Crystal	Space group	Case	Theory	Remark	Result	expt.
GaNiO3	-	slab cut parallel to the (001) plane, t_film ≈ 9 Å, surface ∥ parent {0001}_hex	DFT (PBEsol)	-	maximum local spin moment 1.356 Bohr magnetons	-
V2MoO6	P42/mnm	(100) surface, 7.0 Å film	hybrid DFT (HSE06)	doubtful	maximum local spin moment 1.739 Bohr magnetons	-
Ac2O3	#164	N_O center (6-fold site), site fraction 1/27	hybrid DFT (HSE06)	doubtful: two programs disagree under PBEsol	maximum local spin moment 0.863 Bohr magnetons	-
F6MoNi	#148	Cu_i× center, 32-site supercell	DFT (PBEsol)	doubtful: the result may have an error that comes from the set-up or the analysis	maximum local spin moment 1.511 Bohr magnetons	-
Co3Mn (0001) surface	#166	slab thickness = 15.8 Å	DFT (r2SCAN)	doubtful: the result may owe much to the strain of another method's geometry	maximum local spin moment 3.504 Bohr magnetons	-
Al8Cr (001) surface	#139	slab thickness = 3.9 Å	r2SCAN+SOC	-	maximum local spin moment 3.821 Bohr magnetons; maximum magnitude of the site-projected orbital moment 0.014 Bohr magnetons	-
CoRhRu	#107	-	HISS	doubtful: the cells may be in different spin or electronic states, so their differences needn't come from the stated change	maximum local spin moment 2.168 Bohr magnetons	-
O2Pr2S	#164	-	PBEsol+U+SOC	-	maximum local spin moment 1.849 Bohr magnetons; maximum magnitude of the site-projected orbital moment 2.127 Bohr magnetons	-
Ti3Pd4In2	P-3m1	(0001) surface, 8.5 Å film	DFT (r2SCAN)	doubtful	maximum local spin moment 0.112 Bohr magnetons	-
IrK4O4	#12	F_O center, site fraction 1/16	hybrid DFT (HSE06)	-	maximum local spin moment 1.429 Bohr magnetons	-
CdMg2Te4Zn	#121	Sb_Cd center, site fraction 1/4	B3PW91	-	maximum local spin moment 0.430 Bohr magnetons	-
FeBiO4	I41md	(110) surface, 9.7 Å film	hybrid DFT (HSE06)	-	maximum local spin moment 3.113 Bohr magnetons	-
CsK2O2Rh	#139	-	mTASK	-	maximum local spin moment 1.417 Bohr magnetons	-
MoO4Zr (110) surface	#141	slab thickness = 5.3 Å	hybrid DFT (HSE06)	-	maximum local spin moment 1.441 Bohr magnetons	-
AgCsF6Pb	#149	Ga_Pb center, 25% Ga doping	DFT (PBEsol)	-	maximum local spin moment 0.241 Bohr magnetons	-
MnO	#189	-	HSE03	-	maximum local spin moment 4.476 Bohr magnetons	MnO (Fm-3m): ordered moment 4.58 μB (for Mn)
Al3As3In2P2	#8	Al_P× center (next to 4 Al), 30-site supercell	DD-RSH-CAM	-	maximum local spin moment 0.192 Bohr magnetons	-
Ca5Se6Sr	#12	As_Se center (site 1 of 2), site fraction 1/18	hybrid DFT (HSE06)	doubtful: differences from other cells or methods may come from unequal k-meshes, smearings or other settings	maximum local spin moment 0.570 Bohr magnetons	-
MnPtSe4	#12	-	PBEsol+SOC	not the ground state; doubtful: the moment doesn't fit the electron count, so bands are partly filled on this k-mesh	maximum local spin moment 3.106 Bohr magnetons; maximum magnitude of the site-projected orbital moment 0.028 Bohr magnetons	-
W2MoVTe8	Pmm2	-	HISS	-	maximum local spin moment 1.954 Bohr magnetons	-
Cl3Gd2	#12	-	DFT (PBEsol)	-	maximum local spin moment 6.910 Bohr magnetons	Cl3Gd2 (phase not stated): ordered moment 5.5 μB (single crystal, for Gd, Gd1 site (octahedra bases), not saturated at 14.5 K, neutron diffraction)
Sc2CoGa	-	(110) film, about 9 Å thick, with Ru for the outermost Ga	hybrid DFT (HSE06)	doubtful	maximum local spin moment 1.814 Bohr magnetons	-
Cl6K2RbTi	#148	-	HISS	-	maximum local spin moment 0.893 Bohr magnetons	-
chalcopyrite BCuS2	-	Au_B center, site fraction 1/8	DFT (LDA)	-	maximum local spin moment 0.000 Bohr magnetons	-